- PbLu2UO8 (I-4m2): HSE ΔHf -2.8 eV per atom